formula & system & functional & remark & result \\
\hline
a free-standing (001) film of 6 cation layers cut from tetragonal (P42/nmc) ZrO2 & indexed on a 3.6 × 3.6 × 5.2 Å cell, with 2 HF taken up on each face per 26 Å² cell & r²SCAN+rVV10 & the same calculation in HSE06 missed its lab check; it may have no barrier to the lower form; sensitive to the arrangement of H; only metastable; the k-mesh can miss a band edge & bulk-referenced ionization potential (average of the two surfaces) 8.07 eV \\
substrate-free Hf₀.₅Zr₀.₅O₂ film 6 cation layers thick, cut parallel to the (110) plane of the tetragonal P42/nmc crystal & alternating Hf/Zr planes, NH replacing O at a coverage of 2 per 26 Å² per side, indexed to a 3.6 × 3.6 × 5.2 Å cell & one-shot HSE06 on r²SCAN+rVV10 orbitals and geometries & not checked against measurements; it may have no barrier to the lower form; sensitive to the arrangement of H; only metastable; the k-mesh can miss a band edge & IP (average of both sides) 6.04 eV; depth of the conduction band minimum below the vacuum level, averaged over both faces 1.75 eV; theoretical E_gap (counting any surface states) 4.29 eV \\
free-standing slab model of the (101) surface of polar orthorhombic Pmn2_1 HfO₂ containing 6 cation layers & indexed on a 3.4 × 5.1 × 3.8 Å cell, 1×2 cell, with 1 × (O²⁻ added on the positive face and O²⁻ taken off on the negative face) per 52 Å² cell & one-shot HSE06 on r²SCAN+rVV10 orbitals and geometries & this method missed its lab check; it may have no barrier to the lower form; only metastable; the k-mesh can miss a band edge & IE from the bulk valence band edge (P⁺ face) 9.56 eV; E_vac − E_VBM(bulk) at the negative polar surface 9.00 eV \\